First-principles data

| Crystal | Symmetry | Case | Theory | Remark | Result |
|---|---|---|---|---|---|
| dissociation of adsorbed CH₃OH into CH₃O* and H* on Ru(10-15) bearing 1.2 2,4-dimethylpentadienyl per nm² | - | 1.69 nm² cell, dmpd: 2,4-dimethylpentadienyl | harmonic transition-state theory on optB88-vdW//rev-vdW-DF2 | the same calculation in rev-vdW-DF2 missed its lab check on clean surfaces' barriers | lg(k_fwd/s⁻¹) at 200 °C 9.8; lg(k_fwd/s⁻¹) at 300 °C 10.4; lg(k_fwd/s⁻¹) at 400 °C 10.8; log10 of the reverse rate constant in s⁻¹ at 300 °C, per site at unit coverages 2.7 |
| Ru(cyclo[CCHCHCHCHCH])* on Al/Ru-terminated RuAl(110) | - | - | rev-vdW-DF2 | an adsorbate's ring lies on the surface, and has nearly left its metal | shortest adsorbate-surface Ru-Ru bond length 2.38 Å; minimum adsorbate–surface Ru–Al distance 2.52 Å; minimum adsorbate–surface C–Al distance 2.27 Å; minimum adsorbate–surface C–Ru distance 2.16 Å; adsorbate Ru–C bond length 1.96 Å; longest C–C bond in the adsorbed species 1.47 Å |
| gas-phase reaction of Rh(CH₂CHCH₂)(CO)₂ with CH₃OH giving the oxidative-addition product RhH(CH₂CHCH₂)(CH₃O)(CO)₂ | - | - | ωB97X-D3(BJ) | - | q(Rh) (Hirshfeld, reactant 1) 0.16 e; separation between the O and H atoms of the second reactant's reacting bond 0.96 Å; Mayer bond order (MBO) of the reactive O–H bond in the second reactant 0.98; charge on the oxygen centre in the second reactant by Hirshfeld partitioning -0.26 e |
| V2N | P-31m | Au on V's site | optB86b-vdW on r2SCAN geometries | not checked against measurements | defect formation energy of dissolved Au, chemical potentials fixed by bulk Au and bulk V 4.34 eV |
| W(110)-(2×1)-O (0.5 ML O in threefold hollows) | - | etch step *W + *OH + HBr(g) → *W-Br + H2O(g) (HBr turning OH into H2O; once the site has reacted with 1 HBr), A = 1.13 nm² per surface cell | r2SCAN+rVV10 | not checked against measurements | adsorption energy before reaction (negative if bound) -0.54 eV |
| AlAs | F-43m | Al PKA, E_recoil = 17.2 eV, single run, T = 0 K, N = 144 atoms, CN = 4 (As), PKA direction [1 1 0.17], 28° off the PKA→As bond vector, impact parameter b = 0.5 Å to Al 4.0 Å ahead | r²SCAN | not checked against measurements | stored energy E_stored of the displacement damage after structural relaxation 5.43 eV |
| silicon (100) surface in the 2×1 reconstruction with one chlorine atom bonded to each dimer atom | - | C atom (in C2H2; bonded to H and C, and to Si of the surface) of reacted C2H2 (turned into C2H2Cl (with Cl from the slab, on Si)), surface concentration Γ = 0.85 nm⁻² | r2SCAN on r2SCAN+rVV10 geometries | other products may be lower | Bader charge on C in the ground state -0.66 e; Bader atomic charge q(C) in the core-hole final state, hole charge counted -1.50 e; Bader electrons gained by the adsorbate upon core-hole creation (overestimates the charge transfer) 0.53 |
| gas-phase dissociation Sn(dmae)2 → Sn(dmae) + dmae | - | dmae: 2-dimethylaminoethoxo | B2GP-PLYP-D3(BJ)//ωB97X-D3(BJ) | not checked against measurements | bond dissociation energy at 0 K 4.18 eV |